A neutral Ag vacancy (site 2 of 4) in Ag5In2Sn (Pmmm) (32-atom cell) was studied in hybrid DFT (HSE06) (remark: doubtful: the k-mesh, or the interpolation on it, may be too coarse), where its density of states within about 0.4 eV of the Fermi energy equals 0.289 states/eV per atom.
orthorhombic Ag1 Al1 Se1 Te1 (I2₁2₁2₁) was studied in DFT-PBEsol, where its calculated band gap equals 0.95 eV.
Within DFT-PBEsol, triclinic Ag2 Au10 La1 (P1̄) is found to have a density of states within about 0.4 eV of the Fermi energy of 0.299 states/eV per atom.
The (010) surface of CaMg3Zn (P21/m) (6.4 Å film) was studied in HISS, where its E_vac − E_F equals 3.28 eV.
Within HSEsol, tetragonal O1 Zn1(110) (I4/m) (thickness t = 17.4 Å) is found to have a calculated minimum vertical band gap of 2.849 eV. As measured, bulk O1 Zn1 (hexagonal, P63mc) has a band gap of 3.3 eV.
Within WC, monoclinic Ba1 Hf1 O7 Sn2 (C2) is found to have a calculated band gap of 2.30 eV.
Within DFT-PBEsol, a neutral Pb interstitial in Ba3Ti2PbO9 (P-3m1) (30-atom cell, from the pure elements) is found to have a defect formation energy of 5.90 eV.
Within DFT (r2SCAN), tetragonal As2 In4 P1 Sb1(100) (I4̄2m) (thickness t = 15.4 Å) is found to have a surface energy per unit area of 0.96 J m⁻².
Within revTPSS, orthorhombic Ge1 O2(100) (Pnma) (thickness t = 7.2 Å) is found to have a CBM depth below vacuum of 3.97 eV.
Within MACE-MPA-0 (machine-learned potential), tetragonal Au1 Cu1 Mg8 O10 (P4/m) is found to have an E_f of -2.23 eV atom⁻¹.
Within DFT-PBEsol, Sr3CaAu2O4Cl2 (Pm) is found to have a cell volume per atom of 20.8 A^3/atom.
Within DD-r2SCANH, Bi substituting for Te in Cs2TeI4 (I4/mmm) (1 in 4) is found to have a calculated maximum gap around the Fermi energy of 3.076 eV, a calculated HOMO-LUMO gap of 3.076 eV, a total spin magnetic moment of the cell of 1 μB and a largest local spin magnetic moment μ_spin of 0.434 μB.
monoclinic O3 Sr1 Ti1(100) (P2₁/m) (thickness t = 21.5 Å) was studied in LDA+U (remark: doubtful: it includes the strain energy of another functional's geometry), where its surface energy per unit area equals 1.03 J m⁻².
Within PBEsol+D3(BJ), tin at the arsenic position (site 1 of 7) in monoclinic Al7 As7 In1 Sb1 (Cm) (1 of 21 replaced) (remark: doubtful: it includes the strain energy of another functional's geometry) is found to have a substitution energy of 2.11 eV.
Within rev-vdW-DF2, CoV (Pm-3m) is found to have a density of states within about 0.2 eV of the Fermi energy of 1.113 states/eV per atom, a Fermi-surface average of v_F of 2.559 10⁵ m/s, a spin polarisation in the vicinity of the Fermi level of 67.60 % and a largest local spin magnetic moment μ_spin of 1.185 μB.
Within BEEF-vdW, orthorhombic Ca5 Ga2 N4 (Cmce) (remark: doubtful: it includes the strain energy of another functional's geometry) is found to have an E_f of -0.77 eV atom⁻¹.
monoclinic Br2 I2 In2 Sn1 (C2/m) was studied in DFT-PBEsol, where its electron effective mass equals 0.44 mₑ.
rhombohedral Ag1 Ca1 F3 (R3c) was studied in hybrid DFT (HSE06), where its lattice constant a equals 6.004 Å, its lattice parameter c equals 15.36 Å, its crystal density equals 4.258 g cm⁻³, its mean nearest-neighbour (NN) spacing equals 2.276 Å and its minimum interatomic distance equals 2.253 Å.
Within GW (G₀W₀@PBEsol), monoclinic Au1 Bi1 Ca1 Se3(010) (P2₁/m) (thickness t = 6.0 Å) is found to have a calculated minimum vertical band gap of 3.222 eV.
Within DFT (LDA), monoclinic Mo3 Nb2 W6(110) (C2/m) (thickness t = 8.8 Å) (remark: doubtful: it includes the strain energy of another functional's geometry) is found to have a surface energy per unit area of 3.53 J m⁻².
Within DFT (r2SCAN), rhombohedral Fe1 Ir2 Pd1(112̄0) (R3m) (thickness t = 4.0 Å) (remark: doubtful) is found to have an E_vac − E_F of 4.50 eV.
Within DFT-PBEsol, a (101̄0) thin film of Ga1 Pt2 Y1 (film thickness ~11 Å, plane indexed on the ordered lattice, Ni replacing the outermost Pt atoms) is found to have a density of states within about 0.2 eV of the Fermi energy of 0.578 states/eV per atom.
Within DFT (r2SCAN), tetragonal Au2 In1 Ni1 (P4/mmm) is found to have a density of states within about 0.4 eV of the Fermi energy of 0.449 states/eV per atom.
An atomically thin sheet of orthorhombic Br1 Po1 Sc1 (Pmmn) (1 ML) was studied in DFT (LDA), where its VBM depth below vacuum equals 4.94 eV.
Within DFT-PBEsol, neutral oxygen at an interstitial site in rhombohedral Ag1 I6 Na2 Y1 (R3) (30-atom supercell, referenced to the pure elements) is found to have a defect formation energy of -0.89 eV.
Selenium at the sulfur position (site 1 of 2) in tetragonal S3 Sc4 Si1 (I4/mmm) (1 of 12 replaced) was studied in DFT-PBEsol, where its density of states within about 0.4 eV of the Fermi energy equals 0.367 states/eV per atom.
Within PET-MAD-S 1.6+D3(BJ) (machine-learned potential), Pb4AsI5 (C2/m) is found to have an E_f of -0.78 eV atom⁻¹.
Within DFT-PBEsol, monoclinic N1 Ni2 Sn2 Sr2(010) (C2/m) (thickness t = 6.2 Å) is found to have a density of states within about 0.2 eV of the Fermi energy of 0.547 states/eV per atom.
Within r2SCAN+SOC, zinc at the gallium position in tetragonal Ga2 La2 Mg1 (P4/mbm) (1 of 12 replaced) is found to have a substitution energy of 0.71 eV.
A (112̄0) thin film of Ba1 Ge2 Y1 Zn2 (thickness ≈ 8 Å, indices referred to the ordered cell) was studied in DFT-PBEsol, where its lattice constant a equals 7.334 Å, its unit-cell edge length b equals 8.831 Å, its mean nearest-neighbour (NN) spacing equals 2.678 Å and its thickness excluding van der Waals radii equals 6.687 Å.
A neutral antimony-on-gallium antisite (site 2 of 2) in tetragonal As4 Ga3 In2 Sb1 (I4̄m2) (30-atom supercell, referenced to the pure elements) was studied in r2SCAN+SOC (remark: doubtful: it includes the strain energy of another functional's geometry), where its defect formation energy equals 2.42 eV.
Within hybrid DFT (HSE06), monoclinic ordered Hf₀.₅Ti₀.₅S₂(100) (P2₁) (thickness t = 11.6 Å) is found to have a calculated band gap of 1.35 eV.